Calculated properties

Ag4S5Te in I4/m, no. 87 by r²SCAN (remark: metallic, and in good metals electrons carry most of the heat) → ratio of bulk modulus to shear modulus 3.14, speed of sound (longitudinal) 4.10 km/s, vt 1.94 km/s, average sound velocity 2.18 km/s, Debye temperature θD 242 K, minimum lattice thermal conductivity 0.61 W/m·K
H6NaSrY in P3, no. 143 by r²SCAN → ratio of bulk modulus to shear modulus 1.27, speed of sound (longitudinal) 5.29 km/s, vt 3.28 km/s, average sound velocity 3.62 km/s, Debye temperature θD 464 K, minimum lattice thermal conductivity 1.2 W/m·K
CaNb2O6 in Pbam by r²SCAN → ratio of bulk modulus to shear modulus 2.05, speed of sound (longitudinal) 6.71 km/s, vt 3.64 km/s, average sound velocity 4.07 km/s, Debye temperature θD 514 K, minimum lattice thermal conductivity 1.4 W/m·K
C2O4Rb2 in Pbam, no. 55 by r²SCAN → ratio of bulk modulus to shear modulus 2.80, speed of sound (longitudinal) 3.77 km/s, vt 1.86 km/s, average sound velocity 2.08 km/s, Debye temperature θD 246 K, minimum lattice thermal conductivity 0.65 W/m·K
CuLuO3 in Pnma, no. 62 by r²SCAN → ratio of bulk modulus to shear modulus 2.17, speed of sound (longitudinal) 5.27 km/s, vt 2.82 km/s, average sound velocity 3.15 km/s, Debye temperature θD 423 K, minimum lattice thermal conductivity 1.2 W/m·K
BaAuSbTe3 in P21/m by r2SCAN+rVV10 → ratio of bulk modulus to shear modulus 1.86, speed of sound (longitudinal) 2.94 km/s, vt 1.64 km/s, average sound velocity 1.83 km/s, Debye temperature θD 170 K, minimum lattice thermal conductivity 0.34 W/m·K
C2TiV in P63/mmc, no. 194 by r²SCAN (remark: metallic, and in good metals electrons carry most of the heat) → ratio of bulk modulus to shear modulus 1.82, speed of sound (longitudinal) 9.53 km/s, vt 5.37 km/s, average sound velocity 5.97 km/s, Debye temperature θD 840 K, minimum lattice thermal conductivity 2.5 W/m·K
AlPt3Ti in C2/c, no. 15 by r²SCAN (remark: metallic, and in good metals electrons carry most of the heat) → ratio of bulk modulus to shear modulus 3.14, speed of sound (longitudinal) 4.62 km/s, vt 2.19 km/s, average sound velocity 2.46 km/s, Debye temperature θD 297 K, minimum lattice thermal conductivity 0.82 W/m·K
Ba4CaO12Ta3 in Im-3m, no. 229 by r²SCAN (remark: metallic, and in good metals electrons carry most of the heat) → ratio of bulk modulus to shear modulus 1.78, speed of sound (longitudinal) 5.97 km/s, vt 3.38 km/s, average sound velocity 3.76 km/s, Debye temperature θD 461 K, minimum lattice thermal conductivity 1.2 W/m·K
Ag4LaMg8 in I4/mmm, no. 139 by r²SCAN (remark: metallic, and in good metals electrons carry most of the heat) → ratio of bulk modulus to shear modulus 2.48, speed of sound (longitudinal) 4.31 km/s, vt 2.20 km/s, average sound velocity 2.47 km/s, Debye temperature θD 266 K, minimum lattice thermal conductivity 0.63 W/m·K
LaAu3Al4 in P4/mmm by r²SCAN (remark: metallic, and in good metals electrons carry most of the heat) → ratio of bulk modulus to shear modulus 2.69, speed of sound (longitudinal) 4.29 km/s, vt 2.14 km/s, average sound velocity 2.40 km/s, Debye temperature θD 264 K, minimum lattice thermal conductivity 0.65 W/m·K
GaHo in Cmcm, no. 63 by r²SCAN (remark: metallic, and in good metals electrons carry most of the heat) → ratio of bulk modulus to shear modulus 1.52, speed of sound (longitudinal) 4.11 km/s, vt 2.43 km/s, average sound velocity 2.69 km/s, Debye temperature θD 281 K, minimum lattice thermal conductivity 0.61 W/m·K
Sc2Nb4Al3C3 in C2/c by r²SCAN (remark: metallic, and in good metals electrons carry most of the heat) → ratio of bulk modulus to shear modulus 1.51, speed of sound (longitudinal) 7.31 km/s, vt 4.33 km/s, average sound velocity 4.80 km/s, Debye temperature θD 574 K, minimum lattice thermal conductivity 1.4 W/m·K
O29V12 in P-1, no. 2 by r2SCAN+U → ratio of bulk modulus to shear modulus 1.83, speed of sound (longitudinal) 6.13 km/s, vt 3.45 km/s, average sound velocity 3.84 km/s, Debye temperature θD 496 K, minimum lattice thermal conductivity 1.4 W/m·K
B2Co5Ta2Zn in P4/mbm, no. 127 by r²SCAN (remark: metallic, and in good metals electrons carry most of the heat) → ratio of bulk modulus to shear modulus 2.07, speed of sound (longitudinal) 5.79 km/s, vt 3.14 km/s, average sound velocity 3.50 km/s, Debye temperature θD 471 K, minimum lattice thermal conductivity 1.4 W/m·K
Sm(NO3)3·6H2O in P-1, no. 2 by r2SCAN+rVV10 → ratio of bulk modulus to shear modulus 3.19, speed of sound (longitudinal) 3.51 km/s, vt 1.65 km/s, average sound velocity 1.86 km/s, Debye temperature θD 262 K, minimum lattice thermal conductivity 0.85 W/m·K